Relaxed structures from a DFT study of a vacancy of O next to interstitial H in HfO2 (Pca21); at a 3-fold site of O

They can include metastable forms, forms that only their symmetry keeps from distorting, and reference structures, such as a clean host or a free molecule. Many lattices were held, and may come from another functional. Learned potentials proposed many of the starting structures, and made any amorphous part.

A supercell with the defect (1 H, 32 Hf and 63 O atoms, charge -3), relaxed in r2SCAN:
96
Lattice="10.4922 0 0 0 5.0301 10.1176 5.2461 -10.0602 0" pbc="T T T"
Hf 5.4 -8.858 0.024
Hf 10.628 -8.923 0.013
Hf 5.358 -3.853 0.002
Hf 10.852 -3.641 0.251
Hf 2.593 -1.459 0.258
H 10.921 -1.845 0.772
O 9.241 -4.809 1.221
O 11.838 -5.313 1.296
O 6.623 -5.212 1.265
O 3.998 -4.848 1.262
O 6.671 -0.213 1.289
O 1.451 -0.071 1.317
O 4.046 0.16 1.289
O 9.274 0.181 1.256
O 5.964 -7.856 1.827
O 8.584 -7.171 1.815
O 13.812 -7.2 1.789
O 5.929 -2.866 1.842
O 8.63 -2.217 1.785
O 11.174 -7.924 1.858
O 3.312 -2.082 2.128
Hf 5.058 -6.185 2.525
Hf 10.323 -6.15 2.506
Hf 7.698 -3.878 2.512
Hf 12.871 -3.845 2.518
Hf 10.377 -1.241 2.514
Hf 2.516 1.195 2.537
Hf 7.702 1.183 2.53
Hf 5.117 -1.144 2.577
O 11.762 -5.293 3.828
O 6.492 -5.247 3.797
O 3.902 -4.823 3.809
O 9.091 -4.845 3.78
O 1.279 -0.241 3.785
O 6.497 -0.186 3.831
O 3.893 0.225 3.82
O 9.104 0.154 3.755
O 9.808 -7.19 4.339
O 15.022 -7.234 4.274
O 7.199 -2.872 4.33
O 1.945 2.146 4.325
O 12.468 -2.91 4.442
O 9.81 -2.145 4.386
O 7.197 2.152 4.368
O 4.625 -2.128 4.451
Hf 10.691 -3.859 5.016
Hf 10.659 1.124 4.976
Hf 8.055 -6.213 5.055
Hf 13.32 -6.181 5.057
Hf 5.441 -3.878 5.085
Hf 2.834 -1.187 5.052
Hf 8.063 -1.177 5.087
Hf 5.442 1.203 5.088
O 6.698 -5.218 6.337
O 11.905 -5.227 6.343
O 9.293 -4.863 6.293
O 11.894 -0.231 6.309
O 4.043 0.179 6.319
O 9.308 0.182 6.292
O 14.563 -4.863 6.351
O 6.686 -0.165 6.357
O 0.684 2.171 6.665
O 3.349 2.835 6.823
O 8.562 2.855 6.806
O 11.175 -2.879 6.907
O 5.955 -2.847 6.879
O 3.313 -2.165 6.908
O 8.576 -2.195 6.877
O 5.92 2.179 6.918
Hf 2.386 1.171 7.522
Hf 10.262 -6.175 7.627
Hf 7.705 -3.881 7.642
Hf 12.931 -3.865 7.599
Hf 5.076 -1.167 7.587
Hf 10.311 -1.164 7.633
Hf 7.713 1.221 7.635
Hf 10.368 3.751 7.646
O 9.125 -4.785 8.83
O 8.947 0.045 8.755
O 3.783 0.238 8.835
O 11.705 -5.255 8.881
O 6.372 -5.138 8.874
O 14.304 -4.86 8.866
O 6.381 -0.17 8.875
O 11.703 -0.124 8.881
O 1.651 2.422 8.965
O 9.559 2.678 9.193
O 12.399 -2.867 9.414
O 7.151 -2.827 9.402
O 4.517 -2.144 9.4
O 7.06 2.185 9.426
O 9.804 -2.169 9.45
O 4.393 2.854 9.489
Hf 8.026 -1.151 10.114
Hf 13.244 -1.129 10.096
Hf 8.059 3.848 10.106

A supercell with the defect (1 H, 32 Hf and 63 O atoms, charge -3), relaxed in HSE06:
96
Lattice="10.4922 0 0 0 5.0301 10.1176 5.2461 -10.0602 0" pbc="T T T"
Hf 5.397 -8.855 0.03
Hf 10.624 -8.92 0.02
Hf 8.025 -6.187 0.004
Hf 5.356 -3.852 0.011
Hf 10.854 -3.628 0.269
Hf 2.594 -1.477 0.271
H 10.909 -1.821 0.757
O 9.251 -4.822 1.221
O 11.844 -5.308 1.306
O 6.634 -5.202 1.269
O 4.009 -4.86 1.265
O 6.683 -0.202 1.295
O 1.465 -0.07 1.314
O 4.062 0.15 1.297
O 9.284 0.173 1.259
O 11.184 -7.916 1.849
O 5.972 -7.848 1.814
O 8.596 -7.185 1.805
O 13.82 -7.21 1.779
O 5.942 -2.855 1.828
O 8.642 -2.228 1.772
O 3.33 -2.095 2.118
Hf 5.061 -6.19 2.533
Hf 10.326 -6.152 2.511
Hf 7.703 -3.876 2.518
Hf 12.869 -3.838 2.522
Hf 10.374 -1.242 2.519
Hf 2.518 1.195 2.541
Hf 7.703 1.188 2.539
Hf 5.122 -1.148 2.587
O 11.753 -5.283 3.836
O 6.485 -5.237 3.797
O 9.085 -4.854 3.78
O 3.894 -4.836 3.813
O 1.268 -0.232 3.787
O 6.488 -0.174 3.836
O 9.096 0.146 3.758
O 3.883 0.214 3.824
O 7.186 -7.904 4.311
O 9.802 -7.2 4.329
O 15.017 -7.245 4.264
O 7.193 -2.86 4.316
O 12.462 -2.897 4.433
O 9.803 -2.156 4.372
O 4.618 -2.137 4.443
O 7.19 2.163 4.359
Hf 10.695 -3.853 5.024
Hf 10.661 1.129 4.985
Hf 8.058 -6.216 5.06
Hf 13.321 -6.182 5.065
Hf 5.443 -3.876 5.091
Hf 2.835 -1.189 5.061
Hf 8.066 -1.18 5.094
Hf 5.442 1.207 5.095
O 6.718 -5.201 6.332
O 11.925 -5.212 6.349
O 9.314 -4.88 6.292
O 11.912 -0.215 6.316
O 4.057 0.169 6.323
O 9.328 0.164 6.289
O 14.581 -4.878 6.354
O 6.7 -0.153 6.36
O 0.694 2.182 6.66
O 3.353 2.827 6.817
O 8.571 2.839 6.797
O 11.183 -2.869 6.896
O 5.962 -2.832 6.864
O 3.321 -2.176 6.898
O 8.585 -2.207 6.864
O 5.925 2.192 6.905
Hf 2.384 1.178 7.537
Hf 10.259 -6.177 7.636
Hf 7.703 -3.876 7.649
Hf 12.931 -3.859 7.608
Hf 5.075 -1.172 7.594
Hf 10.31 -1.167 7.642
Hf 7.705 1.226 7.643
Hf 10.367 3.742 7.658
O 8.92 0.022 8.743
O 9.116 -4.79 8.829
O 3.768 0.225 8.84
O 11.689 -5.244 8.887
O 6.349 -5.115 8.86
O 14.284 -4.873 8.871
O 6.361 -0.158 8.879
O 11.689 -0.111 8.89
O 1.635 2.44 8.963
O 9.55 2.669 9.191
O 12.388 -2.854 9.403
O 7.14 -2.816 9.39
O 4.506 -2.157 9.388
O 9.795 -2.178 9.441
O 7.048 2.196 9.414
O 4.381 2.84 9.478
Hf 13.239 -1.131 10.105
Hf 8.055 3.844 10.114

A supercell with the defect (1 H, 32 Hf and 63 O atoms, charge -3), relaxed in PBEsol:
96
Lattice="10.4922 0 0 0 5.0301 10.1176 5.2461 -10.0602 0" pbc="T T T"
Hf 5.4 -8.86 0.022
Hf 10.63 -8.921 0.013
Hf 10.848 -3.653 0.245
Hf 2.583 -1.458 0.26
H 10.953 -1.844 0.76
O 9.235 -4.809 1.22
O 11.838 -5.321 1.299
O 6.618 -5.213 1.268
O 3.997 -4.846 1.27
O 6.669 -0.213 1.294
O 1.443 -0.072 1.331
O 4.039 0.16 1.293
O 9.272 0.181 1.262
O 5.966 -7.857 1.825
O 8.583 -7.167 1.812
O 13.814 -7.199 1.785
O 5.931 -2.865 1.837
O 8.641 -2.222 1.777
O 11.171 -7.924 1.858
O 3.309 -2.092 2.123
Hf 5.058 -6.186 2.523
Hf 10.319 -6.138 2.505
Hf 7.695 -3.879 2.508
Hf 12.873 -3.856 2.52
Hf 10.375 -1.234 2.514
Hf 2.517 1.2 2.538
Hf 7.696 1.187 2.529
Hf 5.113 -1.142 2.574
O 11.768 -5.302 3.835
O 6.494 -5.248 3.801
O 3.904 -4.823 3.813
O 9.091 -4.841 3.785
O 1.28 -0.241 3.792
O 6.495 -0.187 3.835
O 3.892 0.225 3.824
O 9.105 0.153 3.755
O 9.806 -7.188 4.336
O 15.021 -7.235 4.274
O 7.198 -2.873 4.327
O 1.944 2.145 4.328
O 12.467 -2.91 4.427
O 4.623 -2.129 4.446
O 9.81 -2.141 4.38
O 7.199 2.148 4.37
Hf 10.693 -3.86 5.009
Hf 2.834 -1.188 5.049
Hf 10.66 1.122 4.976
Hf 8.056 -6.211 5.055
Hf 13.324 -6.181 5.059
Hf 5.442 -3.878 5.083
Hf 8.063 -1.176 5.084
Hf 5.442 1.204 5.086
O 6.694 -5.221 6.343
O 11.901 -5.227 6.347
O 9.29 -4.859 6.296
O 11.889 -0.235 6.315
O 4.04 0.181 6.321
O 9.304 0.184 6.296
O 14.561 -4.862 6.356
O 6.683 -0.169 6.361
O 0.683 2.168 6.668
O 3.349 2.839 6.824
O 8.563 2.858 6.811
O 11.177 -2.878 6.898
O 5.956 -2.85 6.877
O 3.314 -2.164 6.903
O 8.576 -2.193 6.875
O 5.918 2.178 6.916
Hf 2.385 1.17 7.518
Hf 10.261 -6.171 7.627
Hf 7.706 -3.883 7.639
Hf 12.928 -3.863 7.598
Hf 5.076 -1.167 7.584
Hf 10.31 -1.163 7.631
Hf 7.709 1.218 7.631
Hf 10.368 3.753 7.644
O 9.131 -4.779 8.834
O 8.951 0.052 8.761
O 3.788 0.241 8.836
O 11.71 -5.254 8.886
O 6.382 -5.15 8.886
O 14.311 -4.855 8.871
O 6.383 -0.171 8.879
O 11.702 -0.121 8.888
O 1.652 2.412 8.969
O 9.565 2.683 9.2
O 12.397 -2.864 9.409
O 7.148 -2.831 9.398
O 9.801 -2.166 9.447
O 4.517 -2.144 9.396
O 7.06 2.186 9.423
O 4.39 2.86 9.485
Hf 8.023 -1.151 10.109
Hf 13.248 -1.122 10.093
Hf 5.356 1.182 10.117
Hf 8.063 3.85 10.105

A supercell with the defect (1 H, 32 Hf and 63 O atoms, charge -3), relaxed in RPBE:
96
Lattice="10.4922 0 0 0 5.0301 10.1176 5.2461 -10.0602 0" pbc="T T T"
Hf 5.404 -8.862 0.017
Hf 10.634 -8.925 0.004
Hf 10.84 -3.642 0.247
Hf 2.584 -1.459 0.254
H 10.904 -1.836 0.744
O 9.226 -4.792 1.219
O 11.825 -5.317 1.281
O 6.605 -5.225 1.258
O 3.976 -4.825 1.258
O 6.659 -0.227 1.282
O 1.433 -0.081 1.322
O 4.027 0.169 1.277
O 9.264 0.189 1.253
O 5.949 -7.871 1.847
O 13.796 -7.183 1.801
O 8.565 -7.15 1.832
O 8.622 -2.207 1.798
O 11.158 -7.939 1.876
O 5.91 -2.882 1.863
O 3.287 -2.063 2.156
Hf 5.052 -6.178 2.512
Hf 10.318 -6.145 2.499
Hf 7.692 -3.881 2.504
Hf 12.857 -3.842 2.513
Hf 10.393 -1.263 2.506
Hf 2.516 1.196 2.529
Hf 7.704 1.178 2.519
Hf 5.115 -1.137 2.566
O 9.118 0.159 3.747
O 6.5 -5.262 3.793
O 11.773 -5.309 3.815
O 3.912 -4.802 3.799
O 9.097 -4.833 3.779
O 1.295 -0.257 3.78
O 6.511 -0.201 3.824
O 3.909 0.243 3.814
O 15.033 -7.218 4.285
O 7.213 -2.889 4.349
O 1.959 2.126 4.343
O 9.822 -7.171 4.357
O 9.826 -2.131 4.402
O 7.213 2.135 4.382
O 12.48 -2.932 4.462
O 4.641 -2.108 4.47
Hf 8.051 -6.213 5.05
Hf 13.322 -6.177 5.045
Hf 10.686 -3.867 5.005
Hf 2.835 -1.186 5.04
Hf 10.658 1.119 4.962
Hf 5.441 -3.876 5.074
Hf 8.063 -1.173 5.079
Hf 5.446 1.203 5.082
O 6.674 -5.235 6.338
O 11.879 -5.247 6.334
O 9.268 -4.842 6.292
O 14.541 -4.841 6.344
O 11.871 -0.252 6.3
O 4.025 0.193 6.311
O 9.287 0.204 6.293
O 6.672 -0.18 6.352
O 0.672 2.16 6.67
O 3.341 2.849 6.836
O 8.548 2.879 6.815
O 5.942 -2.867 6.901
O 11.161 -2.899 6.925
O 8.562 -2.176 6.896
O 3.298 -2.145 6.928
O 5.91 2.159 6.941
Hf 2.383 1.162 7.505
Hf 10.263 -6.171 7.618
Hf 7.708 -3.887 7.635
Hf 12.928 -3.868 7.587
Hf 5.078 -1.163 7.577
Hf 10.312 -1.161 7.625
Hf 7.722 1.219 7.629
Hf 10.367 3.764 7.628
O 9.144 -4.771 8.828
O 8.983 0.075 8.772
O 3.802 0.257 8.827
O 11.728 -5.272 8.874
O 6.403 -5.17 8.887
O 14.333 -4.842 8.859
O 6.406 -0.184 8.868
O 11.718 -0.14 8.872
O 1.662 2.396 8.973
O 9.562 2.676 9.183
O 12.418 -2.886 9.431
O 7.167 -2.847 9.42
O 4.536 -2.124 9.418
O 7.073 2.172 9.448
O 9.819 -2.151 9.47
O 4.404 2.876 9.509
Hf 8.028 -1.146 10.102
Hf 13.248 -1.124 10.082
Hf 5.357 1.178 10.109
Hf 8.072 3.853 10.098
